Simulation summary

Compound	Symmetry	Method	Computed minimum direct energy gap less the fundamental gap with the dielectric-dependent range-separated hybrid DD-RSH-CAM [eV]
chalcopyrite AlGaAs₂	I-42d, No. 122	DD-RSH-CAM with spin-orbit coupling	0.00